Simulation summary

tetragonal Hf$_3$Os$_2$Pd$_2$(001) surface [I4/mmm, tetragonal], slab: large; learned potential, on a structure that it relaxed and DFT didn't; CO adsorption energy from a machine learning potential (structure relaxed with that potential, not DFT): -0.69 eV
hexagonal Hf$_3$SnN$_2$(0001) surface [P6$_3$/mmc, hexagonal], slab: large; learned potential, on a structure that it relaxed and DFT didn't; CO adsorption energy from a machine learning potential (structure relaxed with that potential, not DFT): -3.25 eV
normal spinel manganese gallium oxide(100) surface, slab: large; learned potential, on a structure that it relaxed and DFT didn't; CO adsorption energy from a machine learning potential (structure relaxed with that potential, not DFT): -0.48 eV
monoclinic TlCu$_3$S$_2$(001) surface [C2/m, monoclinic]; learned potential, on a structure that it relaxed and DFT didn't; CO adsorption energy from a machine learning potential (structure relaxed with that potential, not DFT): -0.20 eV
orthorhombic Zr$_2$IrAu$_2$In(100) surface [Amm2, orthorhombic]; learned potential, on a structure that it relaxed and DFT didn't; CO adsorption energy from a machine learning potential (structure relaxed with that potential, not DFT): -1.04 eV
tetragonal Nb$_2$RuPt(111) surface [P4/mmm, tetragonal]; learned potential, on a structure that it relaxed and DFT didn't; CO adsorption energy from a machine learning potential (structure relaxed with that potential, not DFT): -1.82 eV